Simulation summary

DD-r2SCAN gives an interstitial Ta atom (Ta<sub>i</sub>) in GaAs (global-minimum configuration found for each charge state) a relaxation volume (charge 0) of 13.2 Å³, a slope of the formation energy with tensile biaxial strain in the (001) plane (charge 0) of -71 meV/%, a slope of the formation energy with tensile strain under uniaxial stress along [110] (charge 0, minimum over orientations) of -50 meV/% and a slope of the formation energy with tensile strain under uniaxial stress along [110] (charge 0, maximum over orientations) of -19 meV/%.

r2SCAN gives interstitial S in TiSi2 [Cmcm] (most stable site, S next to 3 Si and 2 Ti) (remark: rough, from a coarse k-mesh) a relaxation volume of 25.1 Å³.

r2SCAN predicts that the Pt vacancy at the top of the slip by 1/6[11-2] on (111) in Pt [Fm-3m, cubic] has a relaxation volume (far from the fault) of -6.8 Å³.

DD-r2SCAN gives Mg replacing Si paired with Ti replacing Si (Mg<sub>Si</sub>–Ti<sub>Si</sub>) in 4H-SiC (global-minimum configuration found for each charge state) (remark: not checked against measurements) a relaxation volume (charge -1, Fermi level at the valence band top) of 13.0 Å³, a relaxation volume (charge -1, Fermi level at the conduction band bottom) of 12.5 Å³, a slope of the formation energy with tensile biaxial strain in the (001) plane (charge -1, Fermi level at the valence band top) of -315 meV/%, a slope of the formation energy with tensile strain under uniaxial stress along [100] (charge -1, Fermi level at the valence band top, minimum over orientations) of -173 meV/% and a slope of the formation energy with tensile strain under uniaxial stress along [100] (charge -1, Fermi level at the valence band top, maximum over orientations) of -89 meV/%.

r2SCAN predicts that N replacing O paired with Nb replacing Zr (N<sub>O</sub>–Nb<sub>Zr</sub>) in monoclinic ZrO<sub>2</sub> [P2<sub>1</sub>/c, monoclinic] (global-minimum configuration found for each charge state) (remark: not checked against measurements) has a relaxation volume (charge -1, Fermi level at the valence band top) of 1.6 Å³ and a relaxation volume (charge -1, Fermi level at the conduction band bottom) of 1.4 Å³.

HSE06 predicts that Al on Mg's site next to N on O's site in MgO [Fm-3m] (in its lowest form at each charge) (remark: not checked against measurements) has a relaxation volume (charge +1, Fermi level at the valence band top) of -0.7 Å³ and a relaxation volume (charge +1, Fermi level at the conduction band bottom) of 9.6 Å³.

HSE06 gives In replacing Ga paired with the N vacancy (In<sub>Ga</sub>–V<sub>N</sub>) in GaN (global-minimum configuration found for each charge state) (remark: not checked against measurements) a relaxation volume (charge +1, Fermi level at the valence band top) of 4.8 Å³, a relaxation volume (charge +1, Fermi level at the conduction band bottom) of 10.9 Å³, a slope of the formation energy with tensile biaxial strain in the (001) plane (charge +1, Fermi level at the valence band top) of -93 meV/%, a slope of the formation energy with tensile strain under uniaxial stress along [100] (charge +1, Fermi level at the valence band top, minimum over orientations) of -54 meV/% and a slope of the formation energy with tensile strain under uniaxial stress along [100] (charge +1, Fermi level at the valence band top, maximum over orientations) of -20 meV/%.

DD-r2SCAN predicts that C replacing O paired with N replacing O (C<sub>O</sub>–N<sub>O</sub>) in alpha-Al<sub>2</sub>O<sub>3</sub> (global-minimum configuration found for each charge state) (remark: not checked against measurements) has a relaxation volume (charge 0) of 6.5 Å³.

r2SCAN predicts that an interstitial C atom paired with the Zr vacancy (C<sub>i</sub>–V<sub>Zr</sub>) in ZrSi<sub>2</sub> [Cmcm, orthorhombic] has a relaxation volume (216-site supercell) of -1.8 Å³, a distance from the defect atom to the nearest Si atom of 1.84 Å, a distance from the C defect atom to the center of the vacant site of 1.59 Å and a Bader charge of the C defect atom of -2.61 e.

r2SCAN gives Ca on Al's site next to S on N's site in wurtzite AlN [P63mc] (in its lowest form at each charge) (remark: not checked against measurements) a relaxation volume (charge 0) of 24.1 Å³, a slope of the formation energy with tensile biaxial strain in the (001) plane (charge 0) of -581 meV/% and a slope of the formation energy with tensile strain under uniaxial stress along [100] (charge 0) of -207 meV/%.

HSE06 predicts that Mn replacing Al (Mn<sub>Al</sub>) in rhombohedral LaAlO<sub>3</sub> [R-3c, rhombohedral] (global-minimum configuration found for each charge state) (remark: rough, as the host's stress is far from linear; not checked against measurements) has a relaxation volume (charge +1, Fermi level at the valence band top) of 0.9 Å³ and a relaxation volume (charge +1, Fermi level at the conduction band bottom) of -0.6 Å³.

HSE06 gives Fe replacing Ga paired with Hf replacing Ga (Fe<sub>Ga</sub>–Hf<sub>Ga</sub>) in β-Ga<sub>2</sub>O<sub>3</sub> [C2/m, monoclinic] (global-minimum configuration found for each charge state) (remark: not checked against measurements) a relaxation volume (charge +1, Fermi level at the valence band top) of 9.7 Å³ and a relaxation volume (charge +1, Fermi level at the conduction band bottom) of 17.1 Å³.